When Cs$_{2}$Al$_{2}$P$_{2}$S (space group C2/m) is calculated with TM (remark: doubtful: it includes the strain energy of another functional's geometry), the energy of formation is -0.83 eV per atom.
When the (1 0 0) facet of Nb$_{3}$Ru$_{4}$Cu (space group I4/mmm) (8.8 Å film) is calculated with r2SCAN, the mean distance to the nearest neighbour is 2.565 Å, the distance between the film's outermost nuclei is 6.814 Å and the shortest distance between two atoms is 2.476 Å.
We ran r2SCAN on the (1 1 0) facet of hafnon (hafnium silicate) (7.0 Å film) and found that its surface energy is 1.53 J/m².
When Ni substituting for Pt (site 1 of 4) in V2Pt9Ag (space group P4/mmm) (1 in 18) is calculated with MACE-MPA-0 (machine-learned potential), the substitution energy is 0.24 eV.
When the neutral cobalt vacancy in ZrCoPt$_{2}$ (space group P4/mmm) (32-atom cell, from the pure elements) is calculated with r2SCAN+rVV10, the defect formation energy is 1.00 eV.
When the neutral indium vacancy (site 1 of 2) in In$_{2}$AlBSb$_{4}$ (space group P1) (32-atom cell) is calculated with r2SCAN, the mean outward shift of the defect site's first shell of neighbours is -0.423 Å and the largest shift of a host atom is 0.670 Å.
When Ca substituting for Y (5-fold site) in Y5Co2Si (space group Fmmm) (1 in 20) is calculated with HSE06 (remark: doubtful: it relaxed to a cell whose proportions differ from the given one's by over 8%), the density of states within about 0.4 eV of the Fermi level is 0.643 states/eV per atom.
When Mg4Zn4SeTe7 (space group Pmm2) is calculated with r2SCAN, the bulk modulus is 44 GPa.
When Y$_{3}$NiTe (space group P2$_{1}$/m) is calculated with r2SCAN, the density is 5.750 g/cm³, the mean distance to the nearest neighbour is 2.875 Å, the lattice constant a is 8.056 Å, the lattice constant b is 3.963 Å, the lattice constant c is 8.498 Å and the β of the conventional cell is 105.4 °.
When nitrogen incorporated on the carbon sublattice (site 3 of 5) in W$_{2}$TiSi$_{2}$C$_{5}$ (space group R3m) (1 in 20) is calculated with SOGGA11, the density of states within about 0.4 eV of the Fermi level is 0.415 states/eV per atom.
We ran PBEsol on a neutral Ag-on-Ge antisite in Ca4Ag3Ge (space group R-3m) (32-atom cell) and found that its density of states within about 0.4 eV of the Fermi level is 0.486 states/eV per atom.
We ran LDA on As substituting for Ge (9-fold site) in Sc3Pd2Ge4 (space group C2/m) (1 in 12) (remark: doubtful: it includes the strain energy of another functional's geometry) and found that its substitution energy is -0.27 eV.
When the (0 1 0) facet of TiGa$_{2}$F$_{8}$ (space group C2/m) (6.9 Å film) is calculated with r2SCAN, the computed band gap is 3.42 eV.
When fluorine incorporated on the sulfur sublattice (6-fold site) in V$_{3}$S$_{4}$ (trivanadium tetrasulfide) (space group P6$_{3}$/m) (1 in 16) is calculated with r2SCAN+D3(BJ), the density of states within about 0.4 eV of the Fermi level is 0.490 states/eV per atom.
We ran PBEsol on the neutral cadmium vacancy (site 1 of 7) in Cd$_{7}$HgSe$_{7}$Te (space group Cm) (32-atom cell, from the pure elements) and found that its defect formation energy is 2.76 eV.
When Pd$_{4}$Te (space group P-42$_{1}$c) is calculated with r2SCAN, the volume is 17.2 Å³ per atom.